Within r2SCAN meta-GGA, rhombohedral sodium dysprosium plutonium sulfide (Na4Dy3PuS8) (#166) is found to have a net magnetisation without the 4f contribution of 5 μB per formula unit and a magnetisation excluding the 4f contribution of 0.16 T.
orthorhombic samarium erbium chromium oxide (SmErCr2O8) (#22) was studied in r2SCAN+U, where its net magnetisation without the 4f contribution equals 2 μB per formula unit and its magnetisation excluding the 4f contribution equals 0.15 T.
Within r2SCAN meta-GGA, hexagonal erbium iron boride (ErFe4B) (#191) is found to have a net magnetisation without the 4f contribution of 8.38 μB per formula unit, a magnetisation excluding the 4f contribution of 1.26 T and a degree of spin polarisation at the Fermi energy in per cent (4f moments omitted) of -9.
tetragonal ErW(CN)8·4H2O (#129) was studied in r2SCAN+rVV10, where its net magnetisation without the 4f contribution equals 0.00 μB per formula unit.